{"formula": "post-perovskite sodium nickel trifluoride", "case": "neutral fluorine monovacancy (site 2 of 2), 30 atoms/cell", "xc": "r2SCAN", "remark": "not the ground state", "net spin moment of the cell [μB]": 11, "largest spin moment on one atom [μB]": 1.756}
{"formula": "monoclinic CdCa₂I₆", "sg": "C2/m, monoclinic", "case": "freestanding sheet, 1 layer thick", "xc": "PET-MAD-S 1.6+D3(BJ) (machine-learned potential)", "formation energy [eV/atom]": -1.66}
{"formula": "tetragonal SnMnFe₂N", "sg": "P4/mmm, tetragonal", "case": "cobalt substituting for iron, substituted fraction x = 1/12", "xc": "HISS", "remark": "doubtful: the cell isn't fully relaxed", "density of states within about 0.4 eV of the Fermi level [states/eV per atom]": 0.226, "spin polarisation near the Fermi level [%]": 54.90, "net spin moment of the cell [μB]": 59, "largest spin moment on one atom [μB]": 3.893}
{"formula": "hexagonal Hf₄GePN₂", "sg": "P6̄m2, hexagonal", "case": "neutral phosphorus monovacancy, 32 atoms/cell", "xc": "HSE06", "density of states within about 0.4 eV of the Fermi level [states/eV per atom]": 0.329}
{"formula": "Zr4Zn2S", "sg": "C2/m", "case": "(100) surface, 4.4 Å film", "xc": "HSE06", "work function [eV]": 3.48}
{"formula": "rhombohedral CuLaO₃", "case": "tin substituting for copper, substituted fraction x = 1/8", "xc": "LDA", "density of states within about 0.4 eV of the Fermi level [states/eV per atom]": 0.279}
{"formula": "Ga4AlPSb4", "sg": "Imm2", "case": "neutral Ga vacancy (site 1 of 4), 30-atom cell", "xc": "r2SCAN", "mean outward shift of the defect site's first shell of neighbours [Å]": -0.281, "largest shift of a host atom [Å]": 0.295}
{"formula": "trigonal AlGa₅As₄Sb₂", "sg": "P3m1, trigonal", "case": "tellurium substituting for antimony (next to 4 Ga), substituted fraction x = 1/8", "xc": "PBEsol", "remark": "doubtful", "substitution energy [eV]": 0.01}